DFT results

DD-r²SCANH run on CaTlSbBr2Cl4 (space group C2), ε_[001] = -3%, uniaxial finished: calculated energy band gap = 4.67 eV
r²SCAN+rVV10 run on Cr2AlB (space group P63/mmc), +1.6% uniaxial strain along [11-20] finished: mean atomic volume = 11.3 Å³/atom
r²SCAN run on HfTiTa2Ge2 (hafnium titanium tantalum germanide) (space group P4mm) finished: volumetric mass density = 11.49 g/cm³, average nearest-neighbor distance = 2.693 Å, average distance d_avg from Hf to the 5 nearest atoms = 2.753 Å, average distance d_avg from Ti to the 5 nearest atoms = 2.753 Å
PET-OMAD-S (machine-learned potential) run on alpha-SrSi2 finished: polycrystalline shear modulus in the Voigt-Reuss-Hill approximation = 30.91 GPa, polycrystalline Young's modulus (Hill) = 78.77 GPa, second-order elastic constant C11 = 83.87 GPa, second-order elastic constant C12 = 45.30 GPa, second-order elastic constant C44 = 42.41 GPa, highest zone-center phonon frequency of the computed cell = 419.3 cm^-1
r²SCAN run on pseudobrookite Ga2TiO5 finished: volumetric mass density = 5.004 g/cm³, average nearest-neighbor distance = 1.883 Å, lattice parameter along the a axis = 3.618 Å, b lattice parameter = 9.808 Å, c = 9.999 Å, mean Ga-site bond distance (CN = 6) = 2.004 Å
HSE run on Ga4P3As (space group R3m) finished: calculated Eg (direct) = 2.095 eV
SCAN run on Sn3C5 (tin carbide) (space group P-43m) finished: mean atomic volume = 12.9 Å³/atom
PET-OMAD-S (machine-learned potential) run on Zr2HfN (zirconium hafnium nitride) (space group P63/mmc) finished: polycrystalline shear modulus in the Voigt-Reuss-Hill approximation = 57.08 GPa, polycrystalline Young's modulus (Hill) = 148.2 GPa, second-order elastic constant C11 = 231.3 GPa, second-order elastic constant C12 = 86.88 GPa, second-order elastic constant C13 = 68.56 GPa, second-order elastic constant C33 = 196.6 GPa
HSE run on ordered Sc0.5Al0.5N (space group P3m1), (11-20) in-plane biaxial strain of +2%, no out-of-plane cell relaxation finished: calculated Eg (direct) = 4.388 eV
HSE run on Ag2ZnGeTe4 (space group I-4), under +1.2% shear between [100] and [001] finished: calculated Eg (direct) = 0.868 eV
HSE run on Ge5Si2C (space group Cmm2), external pressure of 12 GPa finished: mean atomic volume = 17.0 Å³/atom
r²SCAN+rVV10 run on GeSiC2 (space group R3m), at 10 GPa finished: mean atomic volume = 11.1 Å³/atom
AM05 run on BaBi2Al2O7 (space group R32), +1.5% biaxial strain in the (0001) plane finished: E_strained − E_unstrained = 3.136 meV per atom, ⟨σ∥⟩ (tension positive) = 1.810 GPa
PET-OMat-S+D3(BJ) (machine-learned potential) run on K2TlVSe4 (space group I-42m), -1% uniaxial strain along [001] finished: E_strained − E_unstrained = 0.521 meV per atom, σ (uniaxial, tension positive) = -0.555 GPa
GGA-PBEsol run on Sc2GeTe (space group R-3m) finished: elastic Debye temperature θD = 327.5 K
GGA-PBEsol run on Sn5PbS2Se4 (space group C2/m) finished: ΔEf = -0.47 eV/atom